We ran ωB97X-D3(BJ) on gaseous WCl2(NH2)⁻ (triplet, anion of: amidodichlorotungsten) (remark: a ground state's spin is unsure) and found that its zero-point vibrational energy (ZPVE) is 0.724 eV, its harmonic frequency of the softest vibrational mode is 79 cm-1 and its maximum harmonic vibrational wavenumber is 3604 cm-1.
When gaseous SiH(NHtBu) (name: (tert-butylamido)hydridosilicon) is calculated with ωB97X-D3(BJ), the zero-point vibrational energy (ZPVE) is 4.015 eV.